Task: estimate the v2-sregTM result for a (100)-oriented surface of Cu<sub>2</sub>PdPt<sub>8</sub> in C2/m, monoclinic (slab thickness = 13.4 Å).
Answer: density of states within about 0.2 eV of the Fermi level 1.327 states/eV per atom

Q: What does GGA-PBEsol give for a (001) film of Pd4Au5 (about 12 Å thick ({100} on the underlying cubic axes), with Cu for the outermost Au)?
A: The density of states within about 0.2 eV of the Fermi level is 0.694 states/eV per atom.

Q: What does HSE12s give for a (100)-oriented surface of Cu<sub>3</sub>NiLa<sub>3</sub> in C2/m, monoclinic (slab thickness = 10.0 Å)?
A: The density of states within about 0.2 eV of the Fermi level is 0.792 states/eV per atom.

Q: What does LDA give for VCs<sub>2</sub>Cl<sub>4</sub>Br<sub>2</sub> in I4/mmm, tetragonal?
A: The density of states within about 0.2 eV of the Fermi level is 0.830 states/eV per atom, the spin polarisation near the Fermi level is 100 % and the largest spin moment on one atom is 0.914 μB.

Q: What does GGA-PBEsol give for a (110) film of Ru<sub>2</sub>TiSi (~15 Å thick, outermost Si replaced by Sn)?
A: The density of states within about 0.2 eV of the Fermi level is 0.409 states/eV per atom.

Task: estimate the GGA-PBEsol result for a (100)-oriented surface of CrV<sub>5</sub> in Cmmm, orthorhombic (slab thickness = 4.1 Å).
Answer: density of states within about 0.2 eV of the Fermi level 1.704 states/eV per atom

Task: estimate the PBEsol+SOC result for a (001)-oriented surface of PtU in Cmcm, orthorhombic (slab thickness = 7.9 Å).
Answer: density of states within about 0.2 eV of the Fermi level 2.715 states/eV per atom, largest spin moment on one atom 1.498 μB and largest orbital moment on one atom, in size 1.388 μB

Task: estimate the optB88-vdW result for the (311) surface of L12 TaCo3 in Pm-3m (4.3 Å film).
Answer: density of states within about 0.2 eV of the Fermi level 1.416 states/eV per atom, spin polarisation near the Fermi level -35.56 % and largest spin moment on one atom 1.167 μB